- Sn7C (space group P-43m): r2SCAN+rVV10 (remark: doubtful: it includes the strain energy of another functional's geometry) enthalpy of mixing ΔH_mix with respect to pure Fd-3m tin and Fd-3m carbon 401.7 meV atom⁻¹